First-principles data

crystal & space group & system & observed & method & remark & result \\
\hline
monoclinic SnSi$_{5}$Ge$_{3}$C$_{3}$ & #6 & - & - & LAK & - & average DOS within approximately ±0.4 eV of the Fermi level 0.061 states/eV per atom \\
Zn3SSeTe & P3m1 & - & - & Stillinger-Weber (force field) & without LO-TO splitting & highest optical phonon frequency at Γ 422 cm^-1 \\
CuAu-ordered InGaSb2 & P-4m2 & neutral Ga vacancy, 32-atom cell & - & DFT (PBE) & - & average outward breathing displacement of the defect's nearest neighbours -0.312 angstrom; maximum displacement of a host atom from its unrelaxed position 0.332 angstrom \\
orthorhombic Co$_{2}$NiSi$_{6}$(100) slab & #71 & 7.5 Å thick layer & - & DFT (PBE) & doubtful: it includes the strain energy of another functional's geometry & surface energy per unit area 1.54 J m-2 \\
hexagonal K$_{2}$Hg$_{2}$BiSb & #187 & $\mathrm{Ag_{Hg}}$ center (next to 3 Sb), 1 of 8 replaced & - & PET-OMat-S (machine-learned potential) & - & ΔE$_{sub}$ 0.28 eV \\
phenacite-type germanium(IV) nitride(0001) slab & - & 7.8 Å thick layer & - & DFT (PBE) & - & VBM depth below vacuum 5.93 eV \\
monoclinic TiSbSe$_{2}$Te$_{2}$ & #6 & freestanding sheet, number of layers: 1 & - & PBE+D3(BJ) & - & average DOS within approximately ±0.2 eV of the Fermi level 0.350 states/eV per atom \\
magnesium metasilicate (MgSiO$_{3}$) & - & (001)-oriented slab, about 7 Å thick, with sulfur in place of the outermost oxygen & - & DFT (PBE) & - & mean nearest-neighbor separation 1.879 angstrom; thickness between the outermost atoms 7.874 angstrom; nearest-neighbour separation between a substitutional atom and the host film 2.140 angstrom \\
cubic CoMn(110) slab & #221 & 7.9 Å thick layer & - & DFT (PBEsol) & - & magnetic moment 1.94 μB/atom \\
3R-molybdenum diselenide & - & freestanding sheet, number of layers: 2 & - & PBE+D3(BJ) & - & energy of cleavage 0.58 J m-2 \\
rhombohedral GeSi$_{3}$ & #160 & $\mathrm{Ga_{Ge}}$ center, 1 of 7 replaced & - & DFT (PBE) & - & lattice parameter a 3.903 angstrom; unit-cell parameter c 19.26 angstrom; average distance from the dopant site to its 4 nearest neighbors 2.407 angstrom; ΔV/V (per-atom volumes) 0.130 % \\
In2Al3PAs4 & Imm2 & (010) surface, 4.1 Å film & - & DFT (PBEsol) & - & EA 3.69 eV \\
monoclinic Ba$_{3}$CdF$_{8}$ & #6 & $\mathrm{K_{Ba}}$ center (site 1 of 3), 1 of 6 replaced & - & PBE+D3(BJ) & - & net magnetic moment of the simulation cell (spin only) 0.999 Bohr magnetons; max. atomic spin moment m$_{s}$ 0.227 Bohr magnetons \\
baddeleyite-type titania(001) slab & - & 5.0 Å thick layer & TiO2 (rutile, P42/mnm): mean surface energy 2.2 J/m² (surface enthalpy) & r2SCAN meta-GGA & - & surface energy per unit area 0.85 J m-2 \\
monoclinic Mo$_{4}$S$_{5}$TeSe$_{2}$ & #6 & - & - & PBE+D3(BJ) & doubtful & effective mass of electrons 0.83 m_0 \\
hexagonal Pt$_{2}$Si$_{3}$(0001) slab & #194 & 6.1 Å thick layer & - & DFT (PBEsol) & doubtful: it includes the strain energy of another functional's geometry & surface energy per unit area 1.35 J m-2 \\
monoclinic zirconium nitride fluoride (ZrNF) & #14 & - & - & DFT (PBEsol) & - & lattice parameter a 5.355 angstrom; unit-cell parameter b 5.297 angstrom; unit-cell parameter c 5.369 angstrom; mass density 5.506 g/cm3; mean nearest-neighbor separation 2.137 angstrom; β angle of the conventional unit cell 100.3 deg \\
ZrAsBr & - & freestanding sheet & - & DFT-LDA & - & calculated width of the largest electronic gap close to E$_{F}$ 1.579 eV; calculated energy separation between the highest filled and lowest empty states 1.579 eV \\
Zn2SiGeP4 & I-4 & - & - & DFT (PBE) & - & bulk modulus B 83 GPa \\
rhombohedral rhodium trifluoride (RhF$_{3}$) & #167 & $\mathrm{V_{F}}$[0] center, 32-atom cell, Rh-rich growth conditions & - & DFT (PBE) & - & defect formation enthalpy ΔH$_{f}$ 1.72 eV \\
Zr$_{2}$InC MAX phase & #194 & $\mathrm{Sn_{In}}$ center, 1 of 8 replaced & - & DFT-LDA & - & average DOS within approximately ±0.4 eV of the Fermi level 0.312 states/eV per atom \\
monoclinic Pt$_{4}$Ni$_{3}$ & #8 & - & - & PET-OMat-S (machine-learned potential) & - & heat of formation -0.05 eV/atom \\
tetragonal IrCuAl$_{4}$ & #97 & - & - & DFT (PBEsol) & - & frequency of the lowest Γ-point optical mode (negative values denote imaginary frequencies) 129.6 cm^-1 \\
LiAgF2 & I-42d & - & - & DFT-LDA & doubtful: it includes the strain energy of another functional's geometry & heat of formation -1.98 eV/atom \\